12.3 F atoms per nm² between two MnP-type NiSi(010) crystals, layers listed bottom to top, close-packed directions aligned; DFT-r2SCAN (remark: this method missed its lab check; an idealized interface); minimum work of separation: 0.26 J m-2
B at the Σ11 (113)[1-10] symmetric tilt grain boundary of fcc Cu, 0.85 nm² per solute atom; DFT-r2SCAN (remark: this method missed its lab check); E_seg,min (from a bulk Cu interstitial site, negative if bound): -1.19 eV
Ru(0001) with 4.0 Cl per nm² on its terrace, etch step *RuOCl2 + *Cl → RuOCl3(g) (the Ru is an adatom, and takes Cl from the terrace), 1.01 nm² cell; rev-vdW-DF2//r2SCAN+rVV10 (remark: not checked against measurements); reaction energy to the adsorbed products, before desorption: 0.41 eV; ΔE_rxn with the product adsorbed in its lowest-energy form found: -0.04 eV
amorphous SiO2 surface with an OH density of 4.1 nm⁻², reaction O-H* + HfCp2Me2 → O-Hf(C5H5)2Me* + CH4 (HfCp2Me2 = bis(cyclopentadienyl)dimethylhafnium) at a full inhibitor layer of butylphosphonic acid (bound by BuPO3H2 + OH* → PC4H10O3* + H2O; 3.4 per nm²), 1.45 nm² periodic slab, gas held at 10 Pa; transition-state theory on optB88-vdW//r2SCAN+rVV10 (remark: not checked against measurements; from a constrained structure, not a true saddle; one patch of a glass that a learned potential made; the final products' energy is unknown; the slab has a lower form; with estimated vibrations); log10 of the net turnover frequency in s⁻¹ at 150 °C, neglecting competing reactions: -30.1; log10 of the net turnover frequency in s⁻¹ at 250 °C, neglecting competing reactions: -24.7; log10 of the net turnover frequency in s⁻¹ at 350 °C, neglecting competing reactions: -21.1
B- and P-doped silica glass with B:P:Si = 3:2:14 (simulated as Si28B6P4O75), reaction B-O + H2O → B-OH + H-O of one molecule with one B-O bond, at one 1.36 Å bond chosen for a low-energy saddle point, where the B under attack has 3 O neighbours and the leaving O has 1 B and 1 Si, its other bond lying at 160° to this one; r2SCAN+rVV10 (remark: barely checked against measurements; the glass is a bond-switching model; probably about 0.2 eV too low, to judge by coupled cluster on molecules); ΔE‡ (relative to the separated gas molecule and glass): 0.24 eV; activation energy relative to the molecule's lowest-energy state next to the bond: 0.82 eV
CH2OH* → HCHO* + H* on Al/Sc-terminated Al3Sc(111); RPBE//rev-vdW-DF2; activation energy (Ea) relative to the adsorbed reactant state: 0.62 eV
polar Pca2₁ HfO2 containing Y on 6.25% of cation sites together with compensating O-site vacancies on 1.56% of O sites, coherently strained (001) film, -3% biaxial, disorder represented by one Hf30Y2O63 quasirandom cell, single ferroelectric domain, 1-axis long, 3-axis parallel to the fluorite-referenced polarization; DFT (LDA) (remark: not checked against measurements); stiffness coefficient C44: 93 GPa; stiffness coefficient C55: 100 GPa; stiffness coefficient C66: 147 GPa
aqueous Si-Ge scission with HF2⁻ as the etching species (SiHF2-GeH3 cluster for SiGe), 3 added explicit waters, c(etchant) = 1 mol/L, along the associative path; LC-ωPBE-D3(BJ)/SMD//B3LYP-D4 (remark: this method missed its lab check; in ωB97M-V/SMD it lies below a neighboring minimum, so is no barrier from that side); ΔG_TS1 relative to the sum of the isolated reactants (Si–F bond making, T = 25 °C): 24.0 kJ mol⁻¹; ΔG(TS4) vs. separated reactants (H transfer, 25 °C): 12.5 kJ mol⁻¹
the aqueous cleavage of the Si-O bond of Si(OH)F2-OSiH3 (a cluster model of SiO2) by HF2⁻ with NH4⁺, 3 further explicit waters, etchant at 1 mol/L, its parts already together, associative path; ωB97M-V/SMD//B3LYP-D4 (remark: this method missed its lab check); G(INT4, adduct) − G(separated reactants) at 25 °C: -1.2 kJ mol⁻¹; free energy of TS5 (Si-O bond breaking) at 25 °C with respect to the separated reactants: 2.7 kJ mol⁻¹; ΔG of the product complex vs. separated reactants (25 °C): -15.1 kJ mol⁻¹
tetragonal Li4RhH5 in I4/mmm, r²SCAN geometry; r2SCAN + SOC + Boltzmann transport with a constant mean free path (remark: the same calculation in r2SCAN missed its lab check); ordinary low-field Hall coefficient RH for B ∥ a at 295 K (negative for electrons): -0.038 ×10⁻¹⁰ m³/C; RH (ordinary, B → 0, B ∥ c, T = 295 K, negative if electron-like): -6.30 ×10⁻¹⁰ m³/C; directionally averaged low-field Hall coefficient R0 at T = 295 K: -2.12 ×10⁻¹⁰ m³/C
a-InGaO (In:Ga = 1:1), O atom (bonded to 4 In at 2.12 to 2.42 Å), defect-free, melt-quenched sample 4; HSE06 on r2SCAN geometries (remark: such values missed their lab check; a learned potential made the glass); ¹⁷O quadrupole coupling constant (C_Q): 1.87 MHz
ordered inverse spinel Zn2SnO4 in P4122, Br_O, 8d site, nearest neighbors 3 Zn + 1 Sn, mean bond length 2.04 Å; DFT-r2SCAN; Bader charge of the Br atom in charge state +1: -0.52 e
rhombohedral ZnInGaO4 in R3m, Be_Zn, ordered model, charge q = 0, n_def = 1×10²⁰ cm⁻³; r2SCAN + T-matrix and Boltzmann transport (remark: this method missed its lab check; the real, disordered material conducts heat much less well); average phonon-defect scattering rate at 0.5 THz due to the mass difference only: 0.0038 ns⁻¹; average phonon-defect scattering rate at 1 THz due to the mass difference only: 0.059 ns⁻¹; average phonon-defect scattering rate at 1.5 THz due to the mass difference only: 0.30 ns⁻¹; average phonon-defect scattering rate at 2 THz due to the mass difference only: 1.0 ns⁻¹; average phonon-defect scattering rate at 3 THz due to the mass difference only: 11 ns⁻¹; average phonon-defect scattering rate at 4 THz due to the mass difference only: 26 ns⁻¹
wurtzite GaN, Sb_N, ground-state configuration in each charge state; DD-r2SCAN (remark: not checked against measurements); (+/0) donor level above the valence band: 1.24 eV; shift per unit pressure of the (+1/0) defect level measured from the valence band edge, ET − EV: 5 meV/GPa; pressure coefficient of the energy separation from the (+1/0) level up to the CBM: 33 meV/GPa
gas-phase dissociative ionization e⁻ + SiMe2(vinyl) → SiMe(vinyl) + CH3⁺ + 2 e⁻; ωB97M-V//ωB97X-D3(BJ) (remark: not checked against measurements); thermochemical threshold at 0 K: 12.25 eV
the gas-phase dissociative ionization e⁻ + In(EtCp)Me → InMe + EtCp⁺ + 2 e⁻; B2GP-PLYP-D3(BJ)//ωB97X-D3(BJ) (remark: not checked against measurements; a ground state's spin is unsure); thermochemical threshold at 0 K: 9.03 eV